Calculated properties

LaRu2Cd2B [P4/mmm, no. 123]
functional: GGA-PBEsol
unit cell dimension a: 4.255 Å
c-axis length: 5.937 Å
density ρ: 8.910 g/cm^3
⟨dNN⟩: 2.451 Å
minimum first-shell distance around B: 2.127 Å
maximum distance from B to its first-shell neighbors: 2.127 Å

CaTbMn2O6 [Pmn21, no. 31]
functional: PBE+U
unit cell dimension a: 7.560 Å
lattice parameter b: 5.553 Å
c-axis length: 5.356 Å